Computed values

## LiHg2GaS4 (I-42m, #121)
r²SCAN results
average volume per atom: 22.9 A^3/atom